Calculated properties

crystal & system & functional & remark & ⁹¹Zr quadrupole coupling constant CQ [MHz] & η & Voronoi atomic spin population ρ [electrons] & s-orbital spin population in the atom's PAW sphere [electrons] & d-orbital spin population in the atom's PAW sphere [electrons] \\
\hline
monoclinic ZrO2 & Sr-on-Zr substitution, charge -1, spin 1/2, about C1 symmetry, nucleus: Zr with 7 O at 1.98 to 2.34 Å, 2.11 Å from the atom with the most spin & HSE06 & this charge is never the stable one & -42.6 & 0.04 & -0.014 & -0.003 & -0.011 \\